{"formula": "In4Ba", "case": "(100) slab, with a thickness of about 7 Å", "xc": "GGA-PBEsol", "remark": "doubtful", "density of states within about 0.2 eV of the Fermi level [states/eV per atom]": 0.736}
{"formula": "Al6C3SeS2", "case": "(10-10) slab, approximately 10 Å in thickness, {11-20}-oriented in the parent hexagonal frame, scandium in place of the outermost aluminum", "xc": "GGA-PBEsol", "electron affinity [eV]": 1.90}